First-principles data

ScHfAl4 (space group F-43m) by DFT (r2SCAN) → shear modulus 97 GPa, Young's modulus 225 GPa